{"compound": "SiCl(CH3)2* dissociation to Si(CH3)2* + Cl* at the (110) surface of tungsten", "method": "RPBE//rev-vdW-DF2", "remark": "not checked against measurements", "energy of reaction with all species adsorbed separately [eV]": -0.66}
{"compound": "CH3CO* dissociation to CH3C* + O* at the (321) surface of molybdenum", "method": "r2SCAN+rVV10//rev-vdW-DF2", "remark": "not checked against measurements", "energy of reaction with all species adsorbed separately [eV]": -1.63}
{"compound": "reaction HCl* → Cl* + H* on Si-terminated CoSi2(111) precovered with 16.1 Si per nm²", "system": "1.12 nm² cell", "method": "RPBE//rev-vdW-DF2", "remark": "not checked against measurements", "energy of reaction with all species adsorbed separately [eV]": -1.30}
{"compound": "reaction Ru(EtCp)(dmpd)* → Ru(dmpd)* + (EtCp)* on Ru(0001)", "system": "dmpd: 2,4-dimethylpentadienyl", "method": "rev-vdW-DF2", "remark": "this method puts whole depositions too far uphill; an adsorbed state has a lower form, perhaps behind a barrier", "energy of reaction with all species adsorbed separately [eV]": -2.48}
{"compound": "amorphous SiO2 with 4.1 OH per nm²", "system": "reaction [C4H11O2Si]* + Ru(tmm)(CO)3 → [C4H11O2Si]Ru(tmm)(CO)2* + CO (Ru(tmm)(CO)3 = tricarbonyl(trimethylenemethane)ruthenium) at a full inhibitor layer of butyltrihydroxysilane (bound by Si(nBu)(OH)3 + H* → SiC4H11O2* + H2O; 2.8 per nm²), 1.45 nm² cell", "method": "rev-vdW-DF2//r2SCAN+rVV10", "remark": "not checked against measurements; one patch of a glass that a learned potential made; the slab has a lower form", "reaction energy with the products still adsorbed, referenced to the separated reactants [eV]": 0.83}
{"compound": "(0001)-oriented α-Al2O3 with a hydroxylated surface, 15.3 bridge-bonded OH per nm²", "system": "reaction O-H* + O-TiCl3* → (O)2TiCl2* + HCl (later ligand exchange; following O-H* + TiCl4 → O-TiCl3* + HCl; the grafted Ti is bonded to one O and two OH of the surface), 1.37 nm² cell", "method": "r2SCAN+rVV10", "remark": "not checked against measurements", "overall reaction energy, products separated [eV]": 1.38, "reaction energy ΔE before by-product desorption, products adsorbed [eV]": 0.80, "energy needed to release the adsorbed product into the gas phase [eV]": 0.58}
{"compound": "Pt(111) + 0.9 F nm⁻² (terrace)", "system": "etch step *PtF + *F → PtF2(g) (the Pt is an adatom, and takes F from the terrace), 1.07 nm² cell", "method": "rev-vdW-DF2//r2SCAN+rVV10", "remark": "not checked against measurements; its electronic state is in doubt; the product is barely a minimum", "E_rxn to the adsorbed product state [eV]": 0.20}
{"compound": "CH2OH(ads) → HCHO(ads) + H(ads) on hexagonal MoSi2(10-11) (Si termination)", "method": "optB88-vdW//rev-vdW-DF2", "remark": "not checked against measurements; the surface itself rearranges", "energy of reaction with all species adsorbed separately [eV]": -0.82}
{"compound": "Rh(CH3C(CH2)CH3)F5* → RhF5* + CH3C(CH2)CH3* on the Al/Rh-terminated RhAl(110) surface", "method": "optB88-vdW//rev-vdW-DF2", "remark": "this method puts whole depositions too far uphill", "energy of reaction with all species adsorbed separately [eV]": -0.87}
{"compound": "Si(110) with one H on each top Si atom", "system": "etch step (*Si)(*SiH)2SiCl + Cl(g) → (*SiH)2SiCl2 + *Si• (Cl• breaking the Si-Si back bond), 1.25 nm² cell", "method": "RPBE//r2SCAN+rVV10", "remark": "not checked against measurements; without the halogen atom's spin-orbit coupling", "reaction energy from the separated reactants to the product [eV]": -1.37}
{"compound": "Ta(NH2)F2* → TaF2* + NH2* on the N-terminated ε-TaN(10-11) surface", "method": "r2SCAN+rVV10//rev-vdW-DF2", "remark": "this method puts whole depositions too far uphill", "energy of reaction with all species adsorbed separately [eV]": -0.22}
{"compound": "loss of one H from BHOC(CH3)(CHC(CH3)(O))* to form BOC(CH3)(CHC(CH3)(O))* and H* on iridium (111)", "method": "r2SCAN+rVV10//rev-vdW-DF2", "remark": "not checked against measurements", "energy of reaction with all species adsorbed separately [eV]": -0.81}
{"compound": "non-crystalline Si3N4 with 4.3 surface NH2 and 4.3 surface NH per square nanometer", "system": "reaction N-H* + WCl5 → N-WCl4* + HCl, 1.16 nm² cell", "method": "optB88-vdW//r2SCAN+rVV10", "remark": "not checked against measurements; its edge-sharing tetrahedra may be unusually reactive; one patch of a glass that a learned potential made; other bonds change too; the slab has a lower form", "reaction energy with the products still adsorbed, referenced to the separated reactants [eV]": -2.08, "ΔE_rxn (separated reactants → separated products) [eV]": -1.95, "energy cost of desorbing the volatile by-product [eV]": 0.13}
{"compound": "CHCHCHCCCHO* + O* → CCHCHCCCHO* + OH* step on the (211) surface of Rh", "method": "r2SCAN+rVV10//rev-vdW-DF2", "remark": "not checked against measurements; the slab's lower magnetic state isn't used", "energy of reaction with all species adsorbed separately [eV]": -0.62}
{"compound": "bare Cu(111)", "system": "reaction [C5HF6O2]* + Ru(tmm)(CO)3 → [C5HF6O2]Ru(tmm)(CO)2* + CO (Ru(tmm)(CO)3 = tricarbonyl(trimethylenemethane)ruthenium) at a full inhibitor layer of hexafluoroacetylacetone (enol) (bound by Hhfac → C5HO2F6* + ½ H2; 2.7 per nm²), 1.48 nm² cell", "method": "optB88-vdW//r2SCAN+rVV10", "remark": "not checked against measurements", "reaction energy with the products still adsorbed, referenced to the separated reactants [eV]": 1.32}
{"compound": "amorphous SiCN:H dielectric whose H atomic fraction is 39% (represented by Si36N22C28H54)", "system": "reaction Si-N + CH3OH → Si-OCH3 + H-N of one molecule with one Si-N bond, at one 1.72 Å bond picked as typical, with the attacked Si bonded to 2 N and 2 C, and the leaving N to 3 Si at angles of 113° and 121° to the bond", "method": "rev-vdW-DF2 on r2SCAN+rVV10 geometries", "remark": "the same calculation in r2SCAN+rVV10 missed its lab check on reaction energies; the glass is a bond-switching model; the attacked bond doesn't fully break", "E(product) − E(empty glass) − E(free molecule) [eV]": 1.27}
{"compound": "reaction Al(CH3CH(CH2)CH3)(iPr-amd)* → Al(CH3CH(CH2)CH3)* + iPr-amd* on Al-terminated θ-CuAl2(001)", "system": "iPr-amd: N,N'-diisopropylacetamidinate", "method": "RPBE//rev-vdW-DF2", "remark": "this method puts whole depositions too far uphill", "energy of reaction with all species adsorbed separately [eV]": -0.58}
{"compound": "the reaction CH3CH2CH3* → CH3CH2CH2* + H* on Al-terminated Al3Ta(110)", "method": "optB88-vdW//rev-vdW-DF2", "remark": "not checked against measurements", "energy of reaction with all species adsorbed separately [eV]": 0.53}
{"compound": "AlN(0001) with three NH2 and one NH3 per four surface Al atoms", "system": "reaction RuCpEt(CO)2 → Ru(C5H5)Et(CO)* + CO (RuCpEt(CO)2 = dicarbonyl(cyclopentadienyl)(ethyl)ruthenium), 1.00 nm² cell", "method": "optB88-vdW//r2SCAN+rVV10", "remark": "not checked against measurements; the polar slab has an unscreened field", "reaction energy with the products still adsorbed, referenced to the separated reactants [eV]": 0.86, "ΔE_rxn (separated reactants → separated products) [eV]": 1.11, "energy cost of desorbing the volatile by-product [eV]": 0.25}
{"compound": "H atom transfer from adsorbed CH2OH to the Si-terminated (112) surface of tetragonal WSi2, leaving CHOH*", "method": "optB88-vdW//rev-vdW-DF2", "remark": "not checked against measurements; the surface itself rearranges", "energy of reaction with all species adsorbed separately [eV]": 0.16}
{"compound": "Ir(CH2CHCH2)(CO)3(ads) → Ir(CH2CCH2)(CO)3(ads) + H(ads) on Si-terminated IrSi(011) (axes b < a < c)", "method": "rev-vdW-DF2", "remark": "this method puts whole depositions too far uphill", "energy of reaction with all species adsorbed separately [eV]": -0.35}
{"compound": "reaction Ni(tmeda)Cl* + Al(CH3)3Cl* → Ni(tmeda)(CH3)Cl* + Al(CH3)2Cl* on Al/Ni-terminated NiAl(110)", "system": "tmeda: tetramethylethylenediamine", "method": "rev-vdW-DF2", "remark": "this method puts whole depositions too far uphill; a bond is so stretched that an adsorbate may be little more than its pieces", "energy of reaction with all species adsorbed separately [eV]": 0.18}
{"compound": "CH2NH2(ads) → CH2NH(ads) + H(ads) on TiSi(210) (Si termination, b < c < a setting)", "method": "RPBE//rev-vdW-DF2", "remark": "not checked against measurements", "energy of reaction with all species adsorbed separately [eV]": 0.21}
{"compound": "dissociation step *CH3C(C)CH → *CH3CC + *CH on the (111) facet of Al3Sc terminated by both Al and Sc", "method": "r2SCAN+rVV10//rev-vdW-DF2", "remark": "not checked against measurements", "energy of reaction with all species adsorbed separately [eV]": 0.50}
{"compound": "reaction Co(iPr-dad)2* → Co(iPr-dad)* + iPr-dad* on Al/Co-terminated CoAl(110)", "system": "iPr-dad: 1,4-diisopropyl-1,4-diazabutadiene", "method": "RPBE//rev-vdW-DF2", "remark": "this method puts whole depositions too far uphill", "energy of reaction with all species adsorbed separately [eV]": -2.27}
{"compound": "bond-breaking step that turns adsorbed CH2CH into adsorbed C2H2 plus hydrogen adatom on Al/Ir-terminated IrAl(110)", "method": "optB88-vdW//rev-vdW-DF2", "remark": "not checked against measurements", "energy of reaction with all species adsorbed separately [eV]": -0.53}
{"compound": "otherwise H-covered Ge/Si(001)-(2×1) with 1 ML Ge", "system": "reaction SiH2* → Si* + H2(g) (elimination from an adsorbed fragment; the group's H leaves with one of its own H atoms) bridging the two atoms of one dimer (Ge and Ge), 2.36 nm² cell", "method": "r2SCAN+rVV10", "remark": "not checked against measurements", "overall reaction energy, products separated [eV]": 1.60, "reaction energy ΔE before by-product desorption, products adsorbed [eV]": 1.57, "energy needed to release the adsorbed product into the gas phase [eV]": 0.03}
{"compound": "the reaction Ti(C2H4)F3* → TiF3* + C2H4* on Al-terminated γ-TiAl(110)", "method": "r2SCAN+rVV10//rev-vdW-DF2", "remark": "this method puts whole depositions too far uphill; the energy of spin polarization is rev-vdW-DF2's; the slab's lower magnetic state isn't used", "energy of reaction with all species adsorbed separately [eV]": 0.74}
{"compound": "amorphous Ta2O5 with 4.7 OH per nm²", "system": "reaction O-H* + Ru(EtCp)2 → O-Ru(EtCp)* + EtCpH (Ru(EtCp)2 = bis(ethylcyclopentadienyl)ruthenium) at a full inhibitor layer of butanethiol (bound by BuSH + OH* → C4H9S* + H2O; 3.1 per nm²), less one molecule per cell,, 1.27 nm² cell", "method": "HSE06-D3(BJ)//r2SCAN+rVV10", "remark": "not checked against measurements; one patch of a glass that a learned potential made; the slab has a lower form", "reaction energy with the products still adsorbed, referenced to the separated reactants [eV]": -0.15, "ΔE_rxn (separated reactants → separated products) [eV]": 0.98}
{"compound": "the reaction TiCl4* + SiI3* → TiCl3* + SiClI3* on Si-terminated C54-TiSi2(111)", "method": "rev-vdW-DF2", "remark": "this method puts whole depositions too far uphill", "energy of reaction with all species adsorbed separately [eV]": 0.90}
{"compound": "reaction TiCp(NH)* → Ti(NH)* + (Cp)* on N/Ti-terminated TiN(100)", "method": "optB88-vdW//rev-vdW-DF2", "remark": "this method puts whole depositions too far uphill", "energy of reaction with all species adsorbed separately [eV]": 1.86}
{"compound": "amorphous hydrogenated silicon-rich nitride (SiN:H) with 13 atomic percent hydrogen (simulation cell Si52N56H16)", "system": "reaction Si-H + HF → Si-F + H2 of one molecule with one Si-H bond, at one 1.48 Å bond picked as typical, with the attacked Si bonded to 1 H, 2 N and 1 Si, and the leaving H to 1 Si", "method": "PBE0-D3(BJ) on r2SCAN+rVV10 geometries", "remark": "the same calculation in r2SCAN+rVV10 missed its lab check on reaction energies; the glass is a bond-switching model", "final-state energy relative to the free reactant molecule and pristine glass (by-product in the gas phase, negative if exoergic) [eV]": -1.11}